DFT results

Crystal, Functional, Remark, Energy of Au in the substitutional position above its ground-state configuration there [eV], "Energy of substitutional Au paired with an Cu-site vacancy, relative to the lowest-energy Au state there [eV]", Excess energy of interstitial or interstitialcy Au over the most favorable Au state there [eV]
grain boundary diffusion of Au along the Σ5 (210)[001] symmetric tilt grain boundary in fcc Cu, RPBE, the same calculation in r2SCAN missed its lab check, 0.00, 0.24, 0.28